When YFBr2 (P63/mmc) is calculated with rev-vdW-DF2, the V/N is 23.7 Å3/atom. When orthorhombic As1 Cd2 Cs1 Rb1 Sb1 (Imm2, orthorhombic) is calculated with MACE-MPA-0 (machine-learned potential), the V/N is 35.3 Å3/atom. We ran DFT-PBEsol on hexagonal Cu3 Ga2 Sc1 (P6₃/mmc, hexagonal) and found that its V/N is 14.2 Å3/atom. When La4CSe3 (P2/c) is calculated with DFT-PBEsol, the V/N is 25.7 Å3/atom.